Computed values

Q: What does ωB97M-V//ωB97X-D3(BJ) give for gaseous NbF4(NEtMe) (name: (ethylmethylamido)tetrafluoroniobium)?
A: The Nb 4d AO contribution to the excess-electron MO (optimized anion) is 75 %, the F 2p AO contribution to the excess-electron MO (optimized anion) is 15 %, the added-electron orbital character not attributable to occupied free-atom shells (geometry-optimized anion) is 7 % and the RMS radius of the excess-electron orbital in the relaxed anion is 1.4 Å.